Calculated properties

Q: What does DFT-PBE give for NbSiC2 (space group P3m1)?
A: The volume is 12.3 Å³/atom.